* Hf3Zr2Se10 (space group C2/m): rev-vdW-DF2 calculated bandgap energy 0.39 eV
* LiTl2TiCl6(10-10) surface (space group #164), 5.9 Å thin film: MS-PBEl net magnetization 0.10 μ_B/atom
* In6Ga2Te6SeS (space group #1): DFT (PBEsol) cell volume per atom 26.4 A^3/atom
* Zr6TiC7 (space group #166), N(i)^0 defect, supercell of 42 atoms: SG4 N(E) within ~0.4 eV of EF 0.216 states/eV per atom
* Ti2AgAl3 (space group #156), Al(Ag)^0 defect, 24-atom supercell, elemental reference states: DFT (PBEsol) defect formation enthalpy ΔHf 0.30 eV
* Zr3S (space group I-4), (110) surface, 15.2 Å film: DFT (LDA) (remark: doubtful: it includes the strain energy of another functional's geometry) surface energy per unit area 1.78 J/m2
* Ge5Si(10-11) surface (space group #189), hydrogen-terminated film, 8.8 Å thick: SCAN conduction band minimum below the vacuum level 3.27 eV
* VTlF2 (space group R-3m), (11-20) surface, 8.2 Å film: DFT (r2SCAN) surface energy per unit area 0.66 J/m2
* Co8ZnCdSi6 (space group #146): PET-OMat-S (machine-learned potential) C44 78.21 GPa, ω_max(Γ) of the simulation cell 413.7 cm-1, ΔE_mix vs. R3 Co4ZnSi3 and R3 Co4CdSi3 5.061 meV per atom, ν (Hill average) 0.310, polycrystalline longitudinal sound velocity 6.289 km s⁻¹, transverse wave speed cT in a polycrystalline solid 3.300 km s⁻¹
* WFe2Ni (space group #123): r²SCAN+rVV10 N(E) within ~0.4 eV of EF 0.652 states/eV per atom, spin polarization near EF -8.39 %, maximum local spin moment 1.723 μ_B
* TaSn2SSe5 (space group Cm), neutral Se vacancy (site 3 of 5), 27-atom cell, from the pure elements: HSE06+D3(BJ) (remark: doubtful: it includes the strain energy of another functional's geometry) defect formation enthalpy ΔHf 1.78 eV
* Sc2RhZn (space group #225), Sc(Zn)^0 defect, supercell of 32 atoms: r²SCAN+SOC N(E) within ~0.4 eV of EF 0.670 states/eV per atom